Computed values

At the r2SCAN+U level, the francium europium molybdenum oxide FrEuMo2O8 [#164] shows a mean Fr Bader volume of 41.4 Å³, a mean Eu Bader volume of 15.7 Å³, a mean Mo Bader volume of 11.6 Å³ and a mean O Bader volume of 20.1 Å³.
According to r2SCAN+rVV10, the manganese thorium selenide MnTh2Se5 [#15] has a mean Mn Bader volume of 12.1 Å³, a mean Th Bader volume of 21.2 Å³ and a mean Se Bader volume of 28.8 Å³.
At the r2SCAN meta-GGA level, the Ba-Ag-Zn compound Ba3Ag8Zn3 [#71] shows a mean Ba Bader volume of 26.8 Å³, a mean Ag Bader volume of 24.3 Å³ and a mean Zn Bader volume of 19.2 Å³.
At the r2SCAN meta-GGA level, the lanthanum silver nitride La4Ag2N [#139] shows a mean La Bader volume of 26.3 Å³, a mean Ag Bader volume of 38.5 Å³ and a mean N Bader volume of 15.0 Å³.